First-principles data

The Au_Ru defect (next to 2 Pt, 4 Rh and 6 Ru) in Ru2RhPt (space group Pmm2, No. 25) (x_Au = 12.5%) was studied in PBEsol, where its DOS near EF (about ±0.4 eV) equals 1.274 states/eV per atom. SiGe5N8 (space group I-4, No. 82) was studied in PBEsol, where its K0 equals 203 GPa. PdCdO3 (space group Cc, No. 9) was studied in SevenNet-l3i5+D3(BJ) (machine-learned potential), where its formation energy per atom equals -0.45 eV per atom. Within PBEsol, the Ba_La defect in LaAlO3 (space group I4/mcm, No. 140) (x_Ba = 12.5%) is found to have an a-axis lattice constant of 5.363 Å, a c lattice constant of 7.598 Å, a ⟨dNN⟩ (dopant site, 12-fold coordination) of 2.758 Å and a lattice volume change on a per-atom basis of 0.990 %.